Computed values

| Compound | Symmetry | System | Theory | Result | experimental value |
|---|---|---|---|---|---|
| Gd4Sc4W3MoO24 | P1 | - | r²SCAN | bulk modulus 162 GPa | - |
| GeV3O9 | Cc | - | r²SCAN+U | formation enthalpy -2.19 eV per atom | - |
| copper magnesium oxide Cu2MgO4 | I4_1/a | - | r²SCAN+U | calculated band gap 0.90 eV | - |
| Ta3GaAl | Cmmm | spin-orbit: if heavy | Ziman's formula (on r²SCAN's electron-phonon coupling, with PBEsol's spin-orbit correction) | temperature coefficient of the phonon-limited resistivity at room temperature (r2SCAN, with any spin-orbit correction) 0.362 % per K | - |
| iron cobalt boride Fe5CoB2 | Pmmn | - | r²SCAN | bulk modulus 211 GPa | - |
| strontium orthostannate | P4_2/ncm | (001) slab | r²SCAN | γ_surf 0.84 J/m2 | - |
| Zn2I5Cl | C2 | - | HSEsol | volume 39.1 Å³/atom | - |
| rhombohedral Ca3SiO5 | R3m | - | r²SCAN | LTC in the direction of easiest heat flow at room temperature from the phonon Boltzmann equation at the r2SCAN level 2.92 W m-1 K-1; lattice heat conductivity over linear thermal expansivity (λ_lat/α) at room temperature with the r2SCAN functional 0.30 MW/m | - |
| Cd4AsPI2 | Pc | - | r²SCAN+rVV10 | formation enthalpy -0.35 eV per atom | - |
| HfTaAs2 | P-6m2 | (10-11) surface | r²SCAN+rVV10 | γ_surf 1.94 J/m2 | - |
| magnesium gallium titanium nitride MgGaTiN3 | Cc | - | r²SCAN | hydrostatic piezoelectric strain constant 2.7 pC/N; maximum shear piezoelectric coefficient 14.2 pC/N; maximum thickness-shear mode (TSM) coupling k² 9.5 % | - |
| gamma′-tetracobalt nitride | - | - | r²SCAN | ρ 8.16 g/cc; formation energy with respect to competing phases 94 meV per atom; E_coh 4.65 eV per atom; DOS at EF 0.98 per eV per atom | - |
| L12 Mg3In | Pm-3m | (111) surface | r²SCAN | work function Φ 3.79 eV | - |
| cesium cadmium antimonide CsCdSb | P4/nmm | temperature: 300 | Boltzmann equation in PET-MAD, on a structure that the potential relaxed and DFT didn't | average phonon thermal conductivity at room temperature from Boltzmann transport with an ML potential 1.09 W m-1 K-1; largest eigenvalue of the κl tensor at room temperature (MLIP + BTE) 1.39 W m-1 K-1; lattice thermal conductivity along the least conductive direction at room temperature (BTE, machine-learned potential) 0.49 W m-1 K-1; max-to-min anisotropy ratio of the phonon thermal conductivity at room temperature from BTE calculations with a machine-learned force field 2.86; Tr(κL)/3 of the isotope-pure crystal at room temperature from the phonon Boltzmann equation with an ML interatomic potential 1.09 W m-1 K-1; MLIP-BTE average phonon linewidth normalized by frequency at room temperature 4.23 % | - |
| thallium bismuth sulfide | R-3m | - | HSE06 | calculated smallest valence-to-conduction band separation at the same k-point 0.83 eV | band gap 0.4 eV |
| Sc-Pt-In compound ScPt2In2 | P6_3/mmc | - | r²SCAN | shear modulus 11 GPa; elastic modulus (E) 32 GPa | - |
| Ti4ON4 | I4/mmm | - | r²SCAN | magnetic moment 0.00 μ_B/atom | - |
| Ca-Y-Sn compound CaY2Sn | P4/mmm | - | PBEsol | ρ 5.03 g/cc; formation energy with respect to competing phases 137 meV per atom; DOS at EF 1.01 per eV per atom | - |
| Ac-Cd-Zn compound AcCd2Zn2 | I4/mmm | - | r²SCAN | formation enthalpy -0.33 eV per atom | - |
| PbFCl-type neodymium oxychloride | - | - | PBE0 | ρ 5.82 g/cc | - |
| La4BiHO3Te | Pmm2 | - | HSE06 | volume 22.1 Å³/atom | - |
| Zn4Si10O23F2 | C2 | - | r²SCAN | volume 14.1 Å³/atom | - |
| tantalum tungsten osmium antimonide Ta8WOsSb2 | P4mm | - | r²SCAN+rVV10 | formation enthalpy -0.13 eV per atom | - |
| hafnium nickel germanide HfNiGe | F-43m | - | r²SCAN | ρ 10.45 g/cc; formation energy with respect to competing phases -103 meV per atom; E_coh 5.77 eV per atom | - |
| Na4Zn3V3O12Cl | P-43n | - | G0W0@r²SCAN | offset of the lowest direct bandgap above the fundamental bandgap in one-shot GW before excitonic corrections 0.00 eV | - |
| titanium cadmium carbide Ti5Cd4C3 | R-3m | - | r²SCAN | shear modulus 75 GPa; elastic modulus (E) 185 GPa | - |
| copper zinc indium sulfide CuZn2InS4 | I-4 | carriers: holes | HSE06 with spin-orbit coupling where it matters, averaged at 300 K | average effective mass of holes with the HSE06 hybrid functional 1.04 m₀ | - |
| PtPHS | Pc | (100) slab | r²SCAN | γ_surf 0.11 J/m2 | - |
| magnesium nickel boride Mg3Ni20B6 | Fm-3m | (311) slab, no spin | r²SCAN | γ_surf 2.43 J/m2 | - |
| BeGeAs2 | I-42d | temperature: 300 | r²SCAN | LTC in the direction of easiest heat flow at room temperature from the phonon Boltzmann equation at the r2SCAN level 46.29 W m-1 K-1; isotopically pure average lattice thermal conductivity at room temperature (r2SCAN, BTE) 48.66 W m-1 K-1; four-phonon scattering rate of heat-carrying phonons normalized to their total rate at room temperature (Boltzmann equation, r2SCAN functional) 6.1 %; mean free path above which phonons carry half of the heat at room temperature (Boltzmann transport, r²SCAN) 332.0 nm; κL along a at room temperature (BTE, r2SCAN) 46.29 W m-1 K-1; b-axis lattice thermal conductivity at room temperature from the Boltzmann transport equation with r2SCAN 46.29 W m-1 K-1 | - |
| PtSn2O6 | P42/mnm | temperature: 300, mass of: Pt, mass: 72.6 | Boltzmann equation in r²SCAN, with Pt's mass set to 72.6 | r2SCAN Boltzmann-transport lattice thermal conductivity κ_lat at room temperature, averaged over x, y and z, with the mass of one element artificially changed 30.89 W m-1 K-1; maximum directional κL at room temperature from the r2SCAN phonon Boltzmann transport equation with one element's mass modified 35.95 W m-1 K-1; κ_lat along the lowest-conductivity axis (T = 300 K, BTE, r²SCAN, mass of one atomic species changed) 28.36 W m-1 K-1; r2SCAN-BTE phonon thermal conductivity anisotropy factor (highest/lowest direction) at room temperature after changing the atomic mass of one element 1.27; κ_lat (avg., isotopically pure, 300 K, r2SCAN-BTE, mass of one element modified) 32.42 W m-1 K-1; average phonon linewidth-to-frequency ratio at room temperature from the r2SCAN Boltzmann transport equation with the mass of one element modified 0.62 % | - |
| LiAuGe2Cl6 | R-3 | - | r²SCAN | highest Γ-point phonon frequency without LO–TO splitting 390 cm⁻¹; absolute Raman efficiency of the dominant line in the 120–400 cm⁻¹ window 279.5 10⁻⁹ per cm and steradian; area of the most intense Raman band in the 120–400 cm⁻¹ range as a percentage of the full-spectrum area 21 %; total Raman scattering efficiency in the 120–400 cm⁻¹ range (excluding LO modes) 946.4 10⁻⁹ per cm and steradian | - |